Calculated properties

Task: estimate the r2SCAN+rVV10 result for the (10-10) facet of Co<sub>3</sub>SiTi<sub>2</sub> (P6<sub>3</sub>/mmc) (8.3 Å thick).
Answer: work function 4.3 eV

Task: estimate the r2SCAN+D3(BJ)-ATM result for the (100) facet of Au<sub>5</sub>Cu (Cmmm) (9.8 Å thick).
Answer: work function 4.9 eV

Q: What does MS1 give for the (010) facet of HfNi<sub>2</sub>Ti (P2<sub>1</sub>/m) (7.9 Å thick)?
A: The work function is 4.1 eV.

Q: What does r2SCAN+SOC give for the (11-20) surface of La3P2 (R-3m) (4.1 Å film)?
A: The work function is 2.3 eV.

Task: estimate the DFT-r2SCAN result for the (110) facet of CuHf<sub>5</sub>Rh<sub>4</sub> (P4/mmm) (4.6 Å thick).
Answer: work function 3.9 eV

Task: estimate the DFT-HSE06 result for the (11-20) facet of BiO<sub>6</sub>Ru<sub>2</sub> (P-31m) (7.8 Å thick).
Answer: work function 5.5 eV

Q: What does DFT-r2SCAN give for the (0001) facet of Ni3Ti-type Pt<sub>3</sub>Zr (20.8 Å thick) (remark: doubtful: the differences between the cells may be largely numerical noise or rounding)?
A: The work function is 5.0 eV.

Q: What does DFT (LDA) give for the (110) facet of IrRhSnZn (F-43m) (4.4 Å thick)?
A: The work function is 5.1 eV.

Task: estimate the HISS+SOC result for a (110)-oriented slab of AgInLaSr (~8 Å thick, outermost In replaced by Zn).
Answer: work function 2.8 eV

Q: What does rMS-RPBEl give for a (100)-oriented slab of CGa<sub>2</sub>Ta<sub>4</sub> (about 7 Å thick, orientation given in the ordered crystal's axes, with titanium in place of the outermost tantalum)?
A: The work function is 4.0 eV.

Task: estimate the DFT-r2SCAN result for the (010) facet of BaPd<sub>2</sub>SbSn (P2<sub>1</sub>/m) (7.0 Å thick).
Answer: work function 3.6 eV

Task: estimate the r2SCAN+SOC result for a sheet of TaPtSe3Te (Cm) (3 layers) (remark: doubtful).
Answer: work function 4.3 eV

Q: What does DFT-r2SCAN give for the (100) surface of Mn2CoAl2B2 (Cmmm) (7.1 Å film)?
A: The work function is 4.4 eV.

Q: What does DFT (LDA) give for the (100) surface of NpAsS (P4/nmm) (9.5 Å film)?
A: The work function is 4.0 eV.

Q: What does DFT-PBEsol give for the (001) facet of InTi<sub>8</sub> (I4/mmm) (3.9 Å thick)?
A: The work function is 3.8 eV.

Task: estimate the mBEEF result for the (100) facet of CaGaGePd<sub>2</sub> (P4/nmm) (8.3 Å thick).
Answer: work function 3.9 eV

Q: What does r2SCAN+D3(BJ)-ATM give for the (100) surface of Ca2ScCu9 (C2/m) (4.1 Å film)?
A: The work function is 3.3 eV.

Task: estimate the DFT-HSE06 result for the (110) facet of Pt<sub>2</sub>Ta (I4/mmm) (9.5 Å thick).
Answer: work function 5.0 eV

Task: estimate the DFT-HSE06 result for the (110) facet of MgScY<sub>2</sub> (P4mm) (14.9 Å thick).
Answer: work function 3.2 eV

Task: estimate the DFT-PBEsol result for the (100) facet of double perovskite SFMO (I4/m) (8.3 Å thick).
Answer: work function 4.1 eV

Q: What does DFT-HSE06 give for the (0001) facet of AgPd<sub>2</sub>Sc<sub>4</sub> (R-3m) (22.2 Å thick)?
A: The work function is 2.8 eV.

Task: estimate the DFT-r2SCAN result for the (100) facet of tetratantalum hafnium pentacarbide (I4/m) (10.6 Å thick) (remark: doubtful).
Answer: work function 3.7 eV

Q: What does DFT-PBEsol give for the (110) facet of RuZn<sub>4</sub> (I4/m) (17.7 Å thick)?
A: The work function is 3.7 eV.

Q: What does vdW-DF-C09 give for the (100) facet of AuInPd<sub>4</sub> (C2/m) (16.8 Å thick)?
A: The work function is 4.6 eV.

Task: estimate the DFT-PBEsol result for the (11-20) surface of Pd2AuTe6 (P-31m) (14.2 Å film).
Answer: work function 4.7 eV

Task: estimate the DFT-r2SCAN result for the (110) surface of FeIr4Zn (P4/mmm) (7.6 Å film) (remark: not the ground state; doubtful).
Answer: work function 5.1 eV

Task: estimate the DFT-r2SCAN result for the (001) facet of Au<sub>5</sub>Cu<sub>4</sub>Ga<sub>2</sub> (C2/m) (9.6 Å thick).
Answer: work function 4.7 eV

Q: What does MS-PBEl give for the (010) facet of C<sub>2</sub>TiV<sub>2</sub> (Immm) (4.0 Å thick)?
A: The work function is 3.7 eV.

Q: What does DFT-HSE06 give for a (100)-oriented slab of Rh<sub>7</sub>V<sub>3</sub> (slab thickness ca. 13 Å, Miller indices {110} referred to the underlying cubic lattice)?
A: The work function is 4.2 eV.

Task: estimate the DFT-HSE06 result for the (010) facet of InPt<sub>2</sub>Y (P2<sub>1</sub>/m) (4.4 Å thick).
Answer: work function 3.8 eV

Task: estimate the HSEsol result for the (11-20) facet of C<sub>3</sub>TaTi<sub>2</sub> (P-3m1) (9.2 Å thick).
Answer: work function 4.0 eV

Task: estimate the HSE12s result for the (11-20) facet of C<sub>4</sub>HfV<sub>3</sub> (R-3m) (7.5 Å thick).
Answer: work function 3.9 eV